DFT results

V4N (Pm-3m), +0.5% biaxial strain in the (110) plane by HSE06 → calculated energy band gap 0.00 eV
K2LiGaF6 (Fm-3m), at 2.5 GPa by PBEsol → average electron effective mass 0.67 m₀
Ag₂HfSO₆ (Fm3̄m, no. 225) by HLE17 → orientationally averaged effective hole mass (harmonic average) 2.308 m₀
Lu₃NiAl₃Ge₂ (P6̄2m, no. 189), in the Y₃NiAl₃Ge₂ lattice by r2SCAN → R(589 nm) 48.62 %, 589 nm refractive index 3.706, Im(ñ) at 589 nm 2.590, 193 nm refractive index 1.076, Im(ñ) at 193 nm 2.157
Sr2ScInTe4 (P2/m) by mBEEF → volume per atom 34.4 Å³ per atom
Sc4Au3Cu (P4/mmm) by MACE-MPA-0 (machine-learned potential) → volume per atom 19.2 Å³ per atom
C₁₂H₁₀Cl₂ZnN₂O₄ (P1̄, no. 2), uniaxial strain ∥ [100]: -1.5% by HSE06+D3 → volume per atom 10.4 Å³ per atom
Cs₄Au₂PSb (Amm2, no. 38) by PET-OMat-S+D3(BJ) (machine-learned potential) → arithmetic mean of the Voigt and Reuss shear moduli 5.70 GPa, Young's modulus (Voigt–Reuss–Hill average) 15.18 GPa, Poisson's ratio (Voigt–Reuss–Hill average) 0.331, aggregate compressional wave velocity V_P 1.947 km/s, transverse acoustic velocity v_T in polycrystalline form 0.979 km/s, Debye temperature (elastic) 97.56 K
PdB (I4₁/amd, no. 141), in the CoB lattice by r2SCAN → bulk modulus B 820 GPa
Cs₄MgCdSn₂ (C2/m, no. 12) by HSE06 → calculated direct gap E_g,dir 0.693 eV
Hf₆GeAs₂ (P3, no. 143) by PET-MAD-S 1.6 (machine-learned potential) → bulk modulus B 131 GPa
CrSCl (P3m1, no. 156) by r²SCAN+rVV10 → total magnetic moment per atom 1.00 μB/atom
KRb3Li4Te4 (I4mm), -1.5% biaxial strain in the (001) plane, other dimensions held by HISS → calculated energy band gap 3.52 eV
SnSiO4 (Cmmm) by r2SCAN → arithmetic mean of the Voigt and Reuss shear moduli 140.7 GPa, Young's modulus (Voigt–Reuss–Hill average) 357.5 GPa, Poisson's ratio (Voigt–Reuss–Hill average) 0.270, aggregate compressional wave velocity V_P 8.689 km/s, transverse acoustic velocity v_T in polycrystalline form 4.874 km/s
Mo3V2 (P4/mmm) by SevenNet-l3i5 (machine-learned potential) → volume per atom 14.9 Å³ per atom
Be2HgZn2Se5 (R3m), +0.75% uniaxial strain along [11-20] by r2SCAN → volume per atom 21.8 Å³ per atom
C₁₀H₆Cl₂N₂S₂ (P1̄, no. 2), at a pressure of 2 GPa by DD-r²SCANH → calculated energy band gap 4.27 eV
BaAuRhP₂ (I4̄m2, no. 119) by optB88-vdW → volume per atom 21.6 Å³ per atom
LaAlSe2 (Cm) by PBEsol → volume per atom 23.9 Å³ per atom
V₃WCo₄Ge₄ (Pm, no. 6) by N12 → volume per atom 12.6 Å³ per atom
VHf₃S₄Te₄ (P3m1, no. 156) by PET-OMat-S (machine-learned potential) (remark: doubtful: it includes the strain energy of another functional's geometry) → enthalpy of formation -1.06 eV per atom
C6H4Br2O2Se (Pc), at 1 GPa by DD-r²SCANH → calculated direct gap E_g,dir 5.246 eV
TiCu₅ (F4̄3m, no. 216), uniaxial strain ∥ [110]: +1% by r2SCAN → ρ_calc 8.066 g/cm3, average nearest-neighbour interatomic distance 2.494 Å, distance from titanium to the closest atom in its first coordination shell 2.768 Å, maximum distance from Ti to its first-shell neighbors 2.916 Å, mean transverse normal strain -0.292 %
Sn₃S₅Se (R3, no. 146) by rMS-RPBEl → calculated direct gap E_g,dir 1.649 eV
Ag₇Cu (Pmmm, no. 47) by PET-OMAD-S (machine-learned potential) → volume per atom 16.0 Å³ per atom
TiFeNiZn (F4̄3m, no. 216) by r2SCAN → volume per atom 12.1 Å³ per atom
BaIrSnO₆ (P312, no. 149) by HSE06 → total magnetic moment per atom 0.33 μB/atom
Ta2Co2Al (P4/mbm) by PET-OMat-S (machine-learned potential) → volume per atom 14.5 Å³ per atom
Co₂Cu₇ (P3̄1m, no. 162) by r2SCAN → volume per atom 11.3 Å³ per atom
WP (P6₃/mmc, no. 194) by LDA → density of states N(E) averaged over approximately E_F ± 0.2 eV 0.952 states/eV per atom, ⟨v_F⟩ 4.085 10⁵ m/s
BiFeO₃ (P4mm, no. 99), uniaxial strain ∥ [110]: +2.4% by PBEsol+U → total magnetic moment per atom 0.00 μB/atom; vs lab value: BiFeO3 (perovskite): saturation moment per atom = 0.01 μB (in a saturating field, 5 K, weak ferromagnetism of canted antiferromagnet, epitaxial film, SQUID magnetometry)
NiVO4 (P2/c), at 1.5 GPa by WC → calculated energy band gap 0.00 eV